First-principles data

SiO2, (100)-oriented film, approx. thickness 8 Å, Se instead of the outermost O by PBEsol+D3(BJ) (remark: doubtful) => average DOS within approximately ±0.2 eV of the Fermi level 0.090 states/eV per atom
AgSe, (110)-oriented film, approx. thickness 10 Å, Br instead of the outermost Se by DFT (PBEsol) => work function Φ 5.9 eV
CdHgTe2 (P3m1), (11-20) surface, 9.2 Å film by r2SCAN meta-GGA (remark: doubtful: it includes the strain energy of another functional's geometry) => surface formation energy 0.2 J/m²
Nb2TaC3 (P2/m), W_Ta, substituted fraction x = 1/4 by DFT (PBEsol) => average DOS within approximately ±0.4 eV of the Fermi level 0.347 states/eV per atom